First-principles data

* amorphous SiO2 with an OH coverage of 4.1 nm⁻², etch step (*O)2Si(OH)2 + HF(g) → (*O)2SiF(OH) + H2O(g) (HF replacing OH, with a neighbouring group of the surface as the proton's relay), at a site where one Si atom starts bonded to O at 1.60, O at 1.63, O at 1.64, O at 1.64 Å, 1.45 nm² cell: RPBE//r2SCAN+rVV10 (remark: not checked against measurements; one patch of a glass that a learned potential made; one site of one small amorphous model; the surface is metastable, as it has a lower form) adsorption energy E_ads prior to reaction, with negative values for exothermic adsorption -0.46 eV, reaction energy from the separated reactants to the separated products -0.24 eV, overall reaction energy at the most favorable site found, separated reactants to separated products -0.41 eV, energy of the adsorbed products relative to the separated reactants, before desorption 0.17 eV
* aqueous hydrolysis of the silicon–nitrogen bond by H2O in silicon nitride modeled as the SiF3-NH2 cluster, 3 further explicit waters, in pure water, associative path: DLPNO-CCSD(T)/CBS//B3LYP-D4 plus ωB97M-V/SMD solvation (remark: this method missed its lab check; the change with temperature is unreliable; ωB97M-V's Si-N barriers are far below those from measured etch rates) log₁₀(k_TST/s⁻¹) per bond (pure H₂O, 80 °C) 7.4, log₁₀(k_TST/s⁻¹) per bond (pure H₂O, 160 °C) 6.7
* the gas-phase dissociation SiMe2I2 → SiMeI2 + CH3: ωB97M-V//ωB97X-D3(BJ) (remark: not checked against measurements) energy required to break the bond at T = 0 K 3.86 eV
* InGaZnO4:Al (R3m) at a doping concentration of 4.9×10²⁰ cm⁻³ (4% of Zn replaced), crystal with Ga and Zn in separate layers, periodic array of neutral dopants, at the undoped r2SCAN lattice, no spin-orbit coupling: LAK on r2SCAN geometries (remark: the same calculation in HSE06 missed its lab check) optical band gap widening of the undoped host with the same number of electrons in the rigid-band model 0.766 eV, optical effective mass of the undoped host in the rigid-band approximation at the same electron concentration 0.359 m_0, unscreened Drude plasma frequency of the pure host with equivalent rigid-band electron doping 1.37 eV